Simulation summary

tetragonal YOF (P4/nmm) by r2SCAN meta-GGA -> mean on site force constant (Y) 242 N/m, mean on site force constant (O) 205 N/m, mean on site force constant (F) 80 N/m
germanium monosulfide (GeS) (P3m1) by r²SCAN+rVV10 -> mean on site force constant (Ge) 118 N/m, mean on site force constant (S) 126 N/m
NaP4N7 (C2/c) by r2SCAN meta-GGA -> mean on site force constant (Na) 42 N/m, mean on site force constant (P) 795 N/m, mean on site force constant (N) 482 N/m
Cd4Al6O12Te (I-43m) by r2SCAN meta-GGA -> mean on site force constant (Cd) 128 N/m, mean on site force constant (Al) 464 N/m, mean on site force constant (O) 284 N/m, mean on site force constant (Te) 109 N/m
SrZnNiF6 (P-31c) by r²SCAN+U -> mean on site force constant (Sr) 121 N/m, mean on site force constant (Zn) 186 N/m, mean on site force constant (Ni) 247 N/m, mean on site force constant (F) 103 N/m
Ba2ZnSc(BO3)3 (P-1) by r2SCAN meta-GGA -> mean on site force constant (Ba) 105 N/m, mean on site force constant (Zn) 173 N/m, mean on site force constant (Sc) 263 N/m, mean on site force constant (B) 611 N/m, mean on site force constant (O) 307 N/m
SrGaAlS4 (P4/nbm) by r2SCAN meta-GGA -> mean on site force constant (Sr) 58 N/m, mean on site force constant (Ga) 184 N/m, mean on site force constant (Al) 226 N/m, mean on site force constant (S) 140 N/m
Sr2ZnPtO6 (R-3) by r2SCAN meta-GGA -> mean on site force constant (Sr) 89 N/m, mean on site force constant (Zn) 126 N/m, mean on site force constant (Pt) 692 N/m, mean on site force constant (O) 156 N/m
SrYAgTe3 (Pnma) by r²SCAN+rVV10 -> mean on site force constant (Ag) 47 N/m, mean on site force constant (Sr) 54 N/m, mean on site force constant (Y) 101 N/m, mean on site force constant (Te) 84 N/m
ordered ScSe0.2S0.8 (R-3m) by r2SCAN meta-GGA -> mean on site force constant (Sc) 91 N/m, mean on site force constant (Se) 124 N/m, mean on site force constant (S) 151 N/m
Mo(PO4)F (C2/m) by r²SCAN+U -> mean on site force constant (Mo) 507 N/m, mean on site force constant (P) 975 N/m, mean on site force constant (O) 358 N/m, mean on site force constant (F) 138 N/m
La4Sb3 (I-43d) by r²SCAN+rVV10 -> mean on site force constant (La) 74 N/m, mean on site force constant (Sb) 89 N/m
dysprosium oxysulfate (Dy2O2(SO4)) (C2/c) by r2SCAN meta-GGA -> mean on site force constant (Dy) 225 N/m, mean on site force constant (S) 1262 N/m, mean on site force constant (O) 313 N/m
tritin tetroxide (Sn3O4) (P4_2/mbc) by r2SCAN meta-GGA -> mean on site force constant (Sn) 246 N/m, mean on site force constant (O) 176 N/m
ferroelectric strontium bismuth tantalate by r2SCAN meta-GGA -> mean on site force constant (Sr) 124 N/m, mean on site force constant (Bi) 186 N/m, mean on site force constant (Ta) 500 N/m, mean on site force constant (O) 194 N/m
Ta6Ni16Si7 (Fm-3m) by r2SCAN meta-GGA -> mean on site force constant (Ta) 179 N/m, mean on site force constant (Ni) 188 N/m, mean on site force constant (Si) 222 N/m
BaCaFeN2 (C2/m) by r2SCAN meta-GGA -> mean on site force constant (Ba) 94 N/m, mean on site force constant (Ca) 108 N/m, mean on site force constant (Fe) 266 N/m, mean on site force constant (N) 155 N/m
Na2PtO3 (Fddd) by r2SCAN meta-GGA -> mean on site force constant (Na) 82 N/m, mean on site force constant (Pt) 608 N/m, mean on site force constant (O) 212 N/m
cobalt(II) tetrachloroaluminate (CoAl2Cl8) (C2/c) by r²SCAN+U+rVV10 -> mean on site force constant (Co) 98 N/m, mean on site force constant (Al) 261 N/m, mean on site force constant (Cl) 103 N/m
FeNbO3F (P21/m) by r²SCAN+U -> mean on site force constant (Fe) 143 N/m, mean on site force constant (Nb) 606 N/m, mean on site force constant (O) 238 N/m, mean on site force constant (F) 97 N/m
Bi4VTe7 (P-3m1) by r²SCAN+rVV10 -> mean on site force constant (Bi) 75 N/m, mean on site force constant (V) 81 N/m, mean on site force constant (Te) 72 N/m
V2O3F (Cmcm) by r²SCAN+U -> mean on site force constant (V) 392 N/m, mean on site force constant (O) 229 N/m, mean on site force constant (F) 129 N/m
RhPO4 (Imma) by r2SCAN meta-GGA -> mean on site force constant (Rh) 525 N/m, mean on site force constant (P) 929 N/m, mean on site force constant (O) 364 N/m
Sr2Si5N8 (Pmn21) by r2SCAN meta-GGA -> mean on site force constant (Sr) 99 N/m, mean on site force constant (Si) 578 N/m, mean on site force constant (N) 395 N/m